First-principles data

bimolecular gas-phase insertion step SiCl2 + SiCl(CH3)3 → CH3Si(CH3)2SiCl3 by PBE0-D3(BJ)//ωB97X-D3(BJ) -> reaction enthalpy ΔH_r (298 K) -148.5 kJ/mol
gas-phase reaction CH3N(CH3)CH2CH2NCH2 → HN(CH3)2 + CH2CHNCH2 by ωB97M(2)//PBE0-D3(BJ) (remark: not checked against measurements) -> heat of reaction, ΔH, at 298 K 67.9 kJ/mol
gas-phase reaction B(NEtMe)3 + H2S → B(NEtMe)2(SH) + HNEtMe by ωB97M-V//PBE0-D3(BJ) (remark: not checked against measurements) -> ΔrH(298 K) 22.4 kJ/mol, Gibbs free energy of reaction at 298 K and 1 bar 10 kJ/mol, Gibbs free energy of reaction at 500 K and 1 bar 0.0 kJ/mol, Gibbs free energy of reaction at 700 K and 1 bar -10 kJ/mol
gas-phase reaction CH3N(CH3)CH2CHNCH3 → HN(CH3)2 + CH2CHNCH2 by CCSD(T)//PBE0-D3(BJ) (remark: not checked against measurements) -> heat of reaction, ΔH, at 298 K 80.1 kJ/mol
the gas-phase reaction SeHEt → Se + C2H6 by CCSD(T)//PBE0-D3(BJ) (remark: not checked against measurements) -> ΔrH(298 K) 151.0 kJ/mol
gas-phase reaction WF3 → WF2 + F by PBE0-D3(BJ) (remark: spin-orbit coupling is treated only roughly; a ground state's spin is unsure) -> heat of reaction, ΔH, at 298 K 544.1 kJ/mol, Δ_rS(298 K, 1 bar) 111 J/(mol K)
bimolecular gas-phase insertion step SiH2 + AlF3 → Al(SiH2F)F2 by PBE0-D3(BJ)//ωB97X-D3(BJ) -> reaction enthalpy ΔH_r (298 K) -195.9 kJ/mol
gas-phase reaction RuCpEt(CO)2 + HF → RuEtF(CO)2 + CpH by ωB97M(2)//PBE0-D3(BJ) (remark: not checked against measurements) -> ΔrH(298 K) 183.2 kJ/mol
gas-phase silyl group transfer between SiH2Cl2 and SiH4 producing SiH3SiH2Cl and HCl by r2SCAN-D4//ωB97X-D3(BJ) (remark: not checked against measurements) -> reaction enthalpy ΔH_r (298 K) 95.7 kJ/mol
the gas-phase reaction SiH3Cl → SiHCl + H2 by CCSD(T)//PBE0-D3(BJ) -> ΔrH(298 K) 196.2 kJ/mol
gas-phase reaction Sb(NMe2)3 + HF → SbF(NMe2)2 + HNMe2 by ωB97M(2)//PBE0-D3(BJ) (remark: not checked against measurements) -> ΔrH(298 K) -66.4 kJ/mol
gas-phase reaction Zn(CH3)2 + N2H4 → Zn(NH2NH)(CH3) + CH4 by PBE0-D3(BJ)//ωB97X-D3(BJ) -> reaction enthalpy ΔH_r (298 K) -30.1 kJ/mol
gas-phase reaction BHCl2 → BCl + HCl by ωB97M(2)//PBE0-D3(BJ) (remark: not checked against measurements) -> heat of reaction, ΔH, at 298 K 348.6 kJ/mol
gas-phase reaction As(OEt)3 → As(OH)(OEt)2 + C2H4 by ωB97M(2)//PBE0-D3(BJ) (remark: not checked against measurements) -> ΔrH(298 K) 56.0 kJ/mol
bimolecular oxidative-addition reaction between IrCl(CO)2(g) and SiH2Cl2(g) producing Ir(SiH2Cl)Cl2(CO)2(g) by ωB97M-V//ωB97X-D3(BJ) (remark: this method missed its lab check on transition metals' reaction enthalpies) -> reaction enthalpy ΔH_r (298 K) -82.1 kJ/mol, reaction Gibbs energy Δ_rG at 100 °C and 1 bar -15.7 kJ/mol, reaction Gibbs energy Δ_rG at 200 °C and 1 bar 2.6 kJ/mol, reaction Gibbs energy Δ_rG at 300 °C and 1 bar 20.9 kJ/mol, reaction Gibbs energy Δ_rG at 400 °C and 1 bar 39.0 kJ/mol
gas-phase reaction between Nb(CH3)3Cl2 and atomic H yielding Nb(CH3)3Cl and HCl by abstraction by ωB97M-V//ωB97X-D3(BJ) (remark: this method missed its lab check on transition metals' reaction enthalpies) -> reaction enthalpy ΔH_r (298 K) -66.9 kJ/mol, reaction Gibbs energy Δ_rG at 100 °C and 1 bar -93.6 kJ/mol, reaction Gibbs energy Δ_rG at 200 °C and 1 bar -101.2 kJ/mol, reaction Gibbs energy Δ_rG at 300 °C and 1 bar -108.6 kJ/mol, reaction Gibbs energy Δ_rG at 400 °C and 1 bar -115.9 kJ/mol
bimolecular oxidative-addition reaction between Mo(CO)5(g) and CH3CH2I(g) producing Mo(C2H5)I(CO)5(g) by PBE0-D3(BJ)//ωB97X-D3(BJ) (remark: the same calculation in ωB97M-V missed its lab check on transition metals' reaction enthalpies; a species has a lower, rearranged form) -> reaction enthalpy ΔH_r (298 K) -34.4 kJ/mol
gas-phase reaction Ni(tmeda)Cl2 → Ni(tmeda)Cl + Cl, tmeda: tetramethylethylenediamine by r2SCAN+rVV10//PBE0-D3(BJ) (remark: not checked against measurements) -> heat of reaction, ΔH, at 298 K 373.0 kJ/mol
gas-phase reaction Ni(Me-amd)2 → Ni(CH3NC(CH3)NCH2) + HMe-amd, HMe-amd: N,N'-dimethylacetamidine, Me-amd: N,N'-dimethylacetamidinate by r2SCAN-D4//PBE0-D3(BJ) (remark: not checked against measurements; a ground state's spin is unsure) -> heat of reaction, ΔH, at 298 K 271.2 kJ/mol
the gas-phase reaction In(OiPr) → InH + Me2CO by ωB97M(2)//PBE0-D3(BJ) (remark: not checked against measurements) -> ΔrH(298 K) 153.6 kJ/mol
gas-phase reaction C6H5NH2 + Si(OH)3(Si(OH)3) → SiH(OH)3 + Si(OH)3(NHC6H5), second reactant: a molecular model of an oxygen vacancy, which is an Si-Si bond; surface modeled: silica by ωB97M-V//ωB97X-D3(BJ) (remark: not checked against measurements) -> reaction enthalpy ΔH_r (298 K) -99.0 kJ/mol, reaction Gibbs energy Δ_rG at 100 °C and 1 bar -100.9 kJ/mol, reaction Gibbs energy Δ_rG at 200 °C and 1 bar -101.2 kJ/mol, reaction Gibbs energy Δ_rG at 300 °C and 1 bar -101.5 kJ/mol, reaction Gibbs energy Δ_rG at 400 °C and 1 bar -101.7 kJ/mol
gas-phase ligand exchange Pt(CH3)3Cp + AlH3 → PtH(CH3)2Cp + AlH2(CH3) by ωB97M-V//ωB97X-D3(BJ) (remark: not checked against measurements) -> reaction enthalpy ΔH_r (298 K) -60.1 kJ/mol, reaction Gibbs energy Δ_rG at 100 °C and 1 bar -68.2 kJ/mol, reaction Gibbs energy Δ_rG at 200 °C and 1 bar -70.4 kJ/mol, reaction Gibbs energy Δ_rG at 300 °C and 1 bar -72.6 kJ/mol, reaction Gibbs energy Δ_rG at 400 °C and 1 bar -74.9 kJ/mol
gas-phase reaction Ta(NtBu)(NEtMe)3 → Ta(NtBu)(NHMe)(NEtMe)2 + C2H4 by r2SCAN-D4//PBE0-D3(BJ) (remark: not checked against measurements) -> ΔrH(298 K) 86.4 kJ/mol
gas-phase reaction IrF5 + H2 → IrHF4 + HF by CCSD(T)//PBE0-D3(BJ) (remark: not checked against measurements; spin-orbit coupling is treated only roughly; a ground state's spin is unsure) -> ΔrH(298 K) -179.6 kJ/mol
gas-phase reaction Si(NHMe)(NMe2)3 → SiH(NMe2)3 + HN=CH2 by PBE0-D3(BJ) (remark: not checked against measurements) -> ΔrH(298 K) 186.2 kJ/mol, entropy change of the reaction at 298 K and 1 bar 166 J/(mol K)
the gas-phase abstraction Ir(EtCp)(cod) + OH → Ir(cyclo[C(CHCH3)CHCHCHCH])(cod) + H2O, cod: 1,5-cyclooctadiene by ωB97M-V//ωB97X-D3(BJ) (remark: this method missed its lab check on transition metals' reaction enthalpies) -> reaction enthalpy ΔH_r (298 K) -112.9 kJ/mol, reaction Gibbs energy Δ_rG at 100 °C and 1 bar -119.3 kJ/mol, reaction Gibbs energy Δ_rG at 200 °C and 1 bar -120.9 kJ/mol, reaction Gibbs energy Δ_rG at 300 °C and 1 bar -122.6 kJ/mol, reaction Gibbs energy Δ_rG at 400 °C and 1 bar -124.3 kJ/mol
gas-phase reaction Zn(C2H5)(hfac) → Zn(hfac) + C2H5, hfac: hexafluoroacetylacetonate by ωB97M-V//PBE0-D3(BJ) (remark: not checked against measurements) -> heat of reaction, ΔH, at 298 K 286.9 kJ/mol
the gas-phase reaction Ta(NtBu)(NEtMe)3 + NH3 → Ta(NtBu)(NH2)(NEtMe)2 + HNEtMe by ωB97M(2)//PBE0-D3(BJ) (remark: not checked against measurements) -> ΔrH(298 K) 11.0 kJ/mol
gas-phase reaction CH3CHNCH3 → CH3CHN + CH3 by PBE0-D3(BJ) -> heat of reaction, ΔH, at 298 K 306.3 kJ/mol, Δ_rS(298 K, 1 bar) 167 J/(mol K)
gas-phase reaction Ti(NEtMe)4 → Ti(NHMe)(NEtMe)3 + C2H4 by r2SCAN-D4//PBE0-D3(BJ) (remark: not checked against measurements) -> ΔrH(298 K) 85.1 kJ/mol
the gas-phase reaction CH3CCCCH → CH2CCCCH + H by CCSD(T)//PBE0-D3(BJ) -> heat of reaction, ΔH, at 298 K 372.1 kJ/mol
gas-phase reaction Zr(NMe2)(OMe)3 → ZrH(OMe)3 + MeN=CH2 by r2SCAN-D4//PBE0-D3(BJ) (remark: not checked against measurements) -> ΔrH(298 K) 192.8 kJ/mol